First-principles data

r2SCAN+rVV10 shifted to the HSE06 gap gives FrAcPo2 (R-3m) a refractive index at 589 nm (across c) of 2.93 and a refractive index at 589 nm (along c) of 2.75. r2SCAN shifted to the HSE06 gap predicts that Ag₂YGdSe₄ (Cmm2) has a refractive index at 589 nm (along a) of 3.10, a refractive index at 589 nm (along b) of 3.09 and a refractive index at 589 nm (along c) of 3.03.